Calculated properties

Q: What does r2SCAN+rVV10 give for TiAuGa (space group P6₃/mmc, hexagonal)?
A: The Vzz(Ga) is 9.31 10²¹ V/m², the field-gradient asymmetry (Vxx − Vyy)/Vzz at the Ga nucleus is 0.01, the NQR frequency ν_NQR of gallium-69 is 19.24 MHz and the CQ(⁶⁹Ga) is 38.48 MHz.